compound & system & theory & remark & shortest bond length Al-Al [Å] & longest bond length Al-Al [Å] & bond length Al-O (to the adsorbate) [Å] \\
\hline
Al(111) (clean surface) & surface Al atom (bonded to 9 Al, and to O of the adsorbate; 0.1 Å above the adsorbate-free surface's top heavy atom; one of 3 alike) beside reacted N2O (split into N2 (with no bond to the surface) and O (on Al)), θ = 0.91 nm⁻² & r²SCAN+rVV10 & other products may be lower & 2.79 & 2.91 & 1.84 \\